SnGeSi4C4 in Cm / r²SCAN / calculated E_gap: 0.0 eV
Cs2KVCl6 in Fm-3m / GGA-PBEsol / a: 10.59 Å
Rb2CoF4 in I4/mmm / r²SCAN / electronic DOS in a window of about ±0.2 eV centered on the Fermi energy: 0.613 states/eV per atom / DOS spin polarization near EF: -100 % / max. atomic spin moment ms: 2.749 μB
1T-PtSe2 in P-3m1, Na substituting for Pt, 1 in 18 / DFT-LDA / electronic DOS in a window of about ±0.4 eV centered on the Fermi energy: 0.281 states/eV per atom
Zn2GaNO2 in Cmc21, (100) surface plane, t_film = 14.4 Å / DFT-LDA (remark: doubtful: it includes the strain energy of another functional's geometry) / surface energy γ: 1.0 J m⁻²
PtVMoSe6 in Cm, sheet, 1 layer / r²SCAN+rVV10+SOC / cleaving energy: 0.5 J m⁻²
CaMg3Cu3 in P63/m, (0001) surface plane, t_film = 8.4 Å / r²SCAN+D3(BJ)-ATM (remark: doubtful) / electronic DOS in a window of about ±0.2 eV centered on the Fermi energy: 0.440 states/eV per atom
Sc6Ir5Pt in Cmmm, (010) surface plane, t_film = 19.9 Å / GGA-PBEsol / work function φ: 4.1 eV
RhMn3Se8 in P-3m1 / GGA-PBEsol / total magnetic moment per atom: 0.7 μB/atom
GeSi5 in Pm, aluminum atom occupying a germanium lattice site, 1/8 substitution / DFT-LDA (remark: doubtful: it includes the strain energy of another functional's geometry) / substitution energy: 0.5 eV
RuIr7 in Fm-3m, manganese atom occupying an iridium lattice site (next to 12 Ir), 1/28 substitution / PET-OMat-S (machine-learned potential) / substitution energy: -0.6 eV
InAl7P3As5 in Cm, neutral arsenic-site vacancy (site 3 of 5), 48-atom supercell, referenced to the pure elements / DFT-LDA (remark: doubtful: it includes the strain energy of another functional's geometry) / formation enthalpy: 4.4 eV
Sc5GeS4, thin (110)-oriented layer, around 12 Å thick, {210} surface in the parent cubic setting / GGA-PBEsol / a: 5.202 Å / b lattice parameter: 11.66 Å / average distance from each atom to its closest neighbor: 2.503 Å / thickness excluding van der Waals radii: 10.71 Å
Sc6GeS5 in C2/m, boron atom occupying a sulfur lattice site (site 3 of 3), 1/20 substitution / BEEF-vdW (remark: doubtful: it includes the strain energy of another functional's geometry) / substitution energy: 2.3 eV
Bi2Sb4S3Te6 in Cm, 2D sheet, 2 ML / rVV10 (remark: doubtful) / IP: 5.3 eV
chalcopyrite ZnSnN2 in I-42d, (110) surface, 5.0 Å film / HSE / surface energy γ: 1.7 J m⁻²
Ta4Pt5Ge5 in P1, bismuth atom occupying a germanium lattice site (9-fold site), 1/10 substitution / SevenNet-l3i5+D3(BJ) (machine-learned potential) / substitution energy: 1.7 eV
W2RuSe4 in P-1, (100) surface plane, t_film = 13.1 Å / HSE / average distance from each atom to its closest neighbor: 2.497 Å / slab thickness between the outermost nuclei: 11.66 Å / shortest nearest-neighbor distance: 2.471 Å
SrAu2Cu in R-3m, (11-20) surface, 11.1 Å film / HSE / work function φ: 3.5 eV
Rb2K2Zn2SiGe in Amm2 / GGA-PBEsol / average bond length from Si to its 2 closest atoms: 2.355 Å
Ca2NbPt3Ge4 in C222 / GGA-PBEsol / electronic DOS in a window of about ±0.4 eV centered on the Fermi energy: 0.452 states/eV per atom
HfTi3V2Ta4C10 in Pm / r²SCAN+SOC (remark: doubtful: it includes the strain energy of another functional's geometry) / energy relative to the composition-weighted average of Ti2VTa2C5 and Hf2VTa2C5 in their R3m forms: 6.998 meV per atom
WIr2Al, (110) film, about 10 Å thick, with Ag for the outermost Al / HSE / calculated E_gap: 0.0 eV
MgMnGe in P4/nmm, (100) surface plane, t_film = 5.7 Å / r²SCAN+rVV10 (remark: doubtful: it includes the strain energy of another functional's geometry) / surface energy γ: 1.4 J m⁻²
CaTl2Br4 in C2/m, (100) surface, 6.1 Å film / GGA-PBEsol / IP: 6.2 eV
Co2AlSi2 in P-3m1, arsenic atom occupying a silicon lattice site, 1/18 substitution / r²SCAN / a: 3.903 Å / cell length c: 4.586 Å / mean dopant-site bond length (CN = 11): 2.586 Å / change in average atomic volume: 0.572 %
In3Ga2As2Sb3 in R3m, nitrogen atom occupying an arsenic lattice site (next to 4 In), 1/8 substitution / r²SCAN+SOC (remark: doubtful: it includes the strain energy of another functional's geometry) / substitution energy: 1.9 eV
InAl4N2P3 in R3m, (11-20) surface plane, t_film = 5.5 Å / DFT-LDA / EA: 4.7 eV
Hf2TiS2Se4 in P-3m1 / r²SCAN / electronic DOS in a window of about ±0.4 eV centered on the Fermi energy: 0.212 states/eV per atom
YbAu3 in Pmmn, (100) surface plane, t_film = 4.9 Å / r²SCAN / surface energy γ: 0.8 J m⁻²
HfFeGe in I4/mmm, (001) surface plane, t_film = 13.1 Å / BEEF-vdW / electronic DOS in a window of about ±0.2 eV centered on the Fermi energy: 0.828 states/eV per atom / DOS spin polarization near EF: -3.63 % / max. atomic spin moment ms: 2.049 μB
Na4InBr5 in I4/m, (100) surface plane, t_film = 14.4 Å / r²SCAN+rVV10 / EA: 1.8 eV